* C vacancy with added H near the interface of nitrided SiO2 on the polar faces of 4H-SiC, 3.8 Å into 4H-SiC from interface 1, Si face (0001) of 4H-SiC against nitrided SiO2: TASK (remark: one site in one model; the same calculation in HSE06 missed its lab check) position of the +3/+1 charge transition level relative to the valence-band maximum of 4H-SiC 0.36 eV, position of the +1/0 charge transition level relative to the valence-band maximum of 4H-SiC 1.68 eV